Computed values

| Crystal | Symmetry | Method | Second-order elastic constant C24 [GPa] | Second-order elastic constant C25 [GPa] | Second-order elastic constant C26 [GPa] | Second-order elastic constant C34 [GPa] | Second-order elastic constant C35 [GPa] | Second-order elastic constant C36 [GPa] |
|---|---|---|---|---|---|---|---|---|
| α-Y2Si2O7 | P-1 | r2SCAN meta-GGA | -2.7 | 7.2 | 2.4 | -1.2 | 12.3 | 0.9 |